First-principles data

formula	case	method	minimum F-Cu distance [Å]	Q_Bader of solute F [e]	grain boundary expansion relative to the clean boundary, measured along the boundary normal [Å]
F at the interface of a Σ13 (431)[-111] symmetric tilt bicrystal of fcc Cu	substitutional solute on the Cu site, 3.07 atoms nm⁻²	r2SCAN meta-GGA	2.05	-0.78	-0.08